DFT results

Within r2SCAN+rVV10, a gain peak (mostly the antisymmetric C-H stretch of CH3 bonded to C) in the infrared difference spectrum (after less before, reacting groups only, field normal to the surface, 20 cm-1 line width) of the step ZnEt* → Zn* + Et* (earlier: ZnEt2 dissociates at its bond to Et) on clean Ir(111) surface (1.0 nm² cell) (remark: not checked against measurements; noisy force constants; the product may have lower forms) is found to have an infrared intensity gained (per cell, as that of one line of the same height) of 18 km/mol. Within HSE06, a chromium-on-gallium substitution in ordered Ga0.75Al0.25P [P-43m] (an ordered alloy) (remark: a charge may not be stable; this method missed its lab check) is found to have a lowest stable charge of -2 e. Ru(CO)4 adsorbed on CsCl-type RuSi(110), Ru/Si termination, I precoverage 4.1 nm⁻² (0.97 nm² cell) was studied in r2SCAN+rVV10//rev-vdW-DF2 (remark: the same calculation in rev-vdW-DF2 missed its lab check on clean surfaces), where its adsorption energy (negative if bound) equals -2.62 eV. Within rev-vdW-DF2//r2SCAN+rVV10, the reaction Sr* + F* + Hdmae(g) → Sr(dmae)* + HF(g) (dmae = 2-dimethylaminoethoxide) at a top Sr atom (originally bonded to 7 F) on SrF2 surface with (111) orientation (1.29 nm² cell) (remark: not checked against measurements) is found to have a reaction energy of the ligand's uptake of 0.39 eV. Within TASK, a Ga dangling bond (backed by three N) with added SH near the interface of SiO2 on the polar faces of GaN (0.7 Å into the GaN from interface 1, the Ga face, (0001), of GaN against SiO2) (remark: one site in one model; a lower structure may be missing; the passivant also bonds to other atoms; a nearby site is lower; a lower state of another sort isn't counted; its depth differs with its charge; the same calculation in HSE06 missed its lab check) is found to have a transition level above valence band of GaN (+2/0) of 0.34 eV. Within DD-r2SCAN, the complex formed by a calcium-on-gallium substitution and a beryllium-on-gallium substitution in wurtzite GaN (net spin 1 μB at charge -1 and 0 μB at charge -2) (remark: the pair isn't bound at some charges; from an extrapolated curve; such barriers missed their lab check, and real ones can be far lower) is found to have a classical capture barrier from the configuration-coordinate curves (hole capture at charge -2) of 0.47 eV. Within DD-PBE0 on HSE06 geometries, the complex formed by an oxygen monovacancy and a fluorine-on-oxygen substitution in hexagonal La2O3 (charge -1, spin 1, on the O site with 6 La at a mean 2.73 Å and the O site with 4 La at a mean 2.39 Å, about Cs symmetry, nucleus: La with 6 O at 2.38 to 2.85 Å, 3.68 Å from the atom with the most spin) (remark: hardly checked against measurements for such a metal; the orbital term is left out, and may be large; the isotropic part lacks core polarization) is found to have an isotropic ¹³⁹La hyperfine coupling a of -7.68 MHz and an axial ¹³⁹La hyperfine coupling b (A∥ = a + 2b) of 3.62 MHz. A barium-on-niobium substitution in B-Nb2O5 [C2/c] was studied in r2SCAN with HSE06 band edges, where its highest stable charge equals 3 e and its lowest stable charge equals -3 e.